{"compound": "ordered Nb₀.₅Ta₀.₅Co", "space_group": "P4/mmm", "method": "WC", "remark": "doubtful: it includes the strain energy of another functional's geometry", "E_f [eV/atom]": -0.05}
{"compound": "SnGeSb₄Se₈", "space_group": "Cm", "method": "RPBE", "remark": "doubtful: it includes the strain energy of another functional's geometry", "E_f [eV/atom]": -0.13}
{"compound": "Ca₂ScNbO₆", "space_group": "P4/mmm", "method": "GGA-PBE", "E_f [eV/atom]": -3.16}
{"compound": "ordered Na₀.₅Li₀.₅S", "space_group": "P3m1", "method": "GGA-PBE", "remark": "doubtful: it includes the strain energy of another functional's geometry", "E_f [eV/atom]": -0.85}
{"compound": "NaLiNb2O6", "space_group": "R3", "method": "WC", "E_f [eV/atom]": -2.63}
{"compound": "CoZrNi₂Si₄", "space_group": "Pm", "method": "SevenNet-l3i5 (machine-learned potential)", "remark": "doubtful: it relaxed to a cell whose proportions differ from the given one's by over 8%", "E_f [eV/atom]": -0.54}
{"compound": "Li₂FeSiO₄", "space_group": "Amm2", "method": "GGA-PBEsol", "E_f [eV/atom]": -2.16}
{"compound": "fluorite-type PtIn₂", "method": "GGA-PBE", "E_f [eV/atom]": -0.45}